First-principles data

Crystal & Space group & Case & Theory & Remark & Result \\
\hline
Mo$_{2}$GaB & P6$_{3}$/mmc & (11$\bar{2}$0) face, 6.2 Å thick layer & GGA-PBEsol & - & calculated band gap 0.0 eV \\
Ta$_{3}$TiC$_{3}$Si & Cm & neutral vacancy on the C sublattice (V$_{\mathrm{C}}$) (next to 4 Ta and 1 Ti), 24-atom host supercell, chemical potentials taken from the elemental phases & HSE & doubtful: it includes the strain energy of another functional's geometry & formation energy 1.8 eV \\
ordered PbSe$_{0.75}$Te$_{0.25}$ & Imm2 & (100) face, 15.5 Å thick layer & r²SCAN & - & ionization energy 4.5 eV \\
Na$_{2}$SVO$_{4}$F$_{3}$ & P$\bar{1}$ & neutral antisite vanadium on the S sublattice, 44-atom simulation cell & HSE & - & calculated gap between filled and empty levels 1.223 eV; net spin moment of the cell 7 μB; largest spin moment on one atom 1.628 μB \\
Y$_{4}$Os$_{2}$Ni$_{2}$SiGe$_{7}$ & Cm & - & PET-OMat-S (machine-learned potential) & - & formation energy -0.6 eV per atom \\
Sc$_{4}$AsSe$_{4}$ & I4/m & (110) face, 18.0 Å thick layer & GGA-PBEsol & - & work function 3.9 eV \\
HgZnSn$_{2}$Sb$_{4}$ & I$\bar{4}$ & - & GGA-PBEsol & - & formation energy 0.0 eV per atom \\
InGa2Sb3 & C2 & Hg substituting for In, 1 in 6 & BEEF-vdW & - & density of states within about 0.4 eV of the Fermi level 0.390 states/eV per atom \\